Compound; Space group; System; Theory; Result
monoclinic Pb₂HfO₆; No. 14; -; r2SCAN+rVV10; magnetic moment per atom 0.00 μ_B/atom
hexagonal NiCu₁₂Ga₃; No. 194; -; r2SCAN-L; "mass per unit volume 8.85 g/cc; N(EF) 0.35 per eV per atom"
BaNb4O3N2; I4/mmm; -; r²SCAN; "mass per unit volume 7.01 g/cc; E_coh 6.52 eV atom⁻¹; N(EF) 0.321 per eV per atom"
hexagonal YNi₄B(101̄0); No. 191; nonmagnetic calculation; r²SCAN; surface energy γ 2.18 J/m2